Au2GeS3 [Cmc21] by r2SCAN+rVV10 and r2SCAN -> mean energy of the longitudinal polar phonons 32 meV
strontium palladium oxide Sr2Pd3O8 [C2/m, #12] by r2SCAN -> mean energy of the longitudinal polar phonons 51 meV
beta-CuI [P6_3mc, #186] by r2SCAN+rVV10 and r2SCAN -> mean energy of the longitudinal polar phonons 19 meV
tialite (TiAl2O5) by r2SCAN -> mean energy of the longitudinal polar phonons 93 meV
Ag6TeO6 [R-3, #148] by r2SCAN -> mean energy of the longitudinal polar phonons 27 meV
K2NaCoC6N6 [P2_1/c, #14] by r2SCAN -> mean energy of the longitudinal polar phonons 21 meV
ordered Cd0.875Zn0.125Te [F-43m, #216] by r2SCAN+rVV10 and r2SCAN -> mean energy of the longitudinal polar phonons 21 meV
gallium tin oxide Ga2SnO4 [Ama2, #40] by r2SCAN -> mean energy of the longitudinal polar phonons 42 meV
Mg2SeS [P-4m2] by r2SCAN -> mean energy of the longitudinal polar phonons 48 meV
VCdO3Cl [Pnma, #62] by r2SCAN -> mean energy of the longitudinal polar phonons 50 meV
ErTlP2Se6 [P2_1, #4] by r2SCAN+rVV10 and r2SCAN -> mean energy of the longitudinal polar phonons 15 meV
PtSiS [Pca2_1, #29] by r2SCAN -> mean energy of the longitudinal polar phonons 45 meV
calcium yttrium sulfide CaY2S4 [Pnma, #62] by r2SCAN -> mean energy of the longitudinal polar phonons 41 meV
LiBeN [P21/c] by r2SCAN -> mean energy of the longitudinal polar phonons 95 meV
bismuth indium sulfide BiInS3 [P2_1/m, #11] by r2SCAN+rVV10 and r2SCAN -> mean energy of the longitudinal polar phonons 30 meV
Ag2SiTe3 [Cmc2_1, #36] by r2SCAN+rVV10 and r2SCAN -> mean energy of the longitudinal polar phonons 22 meV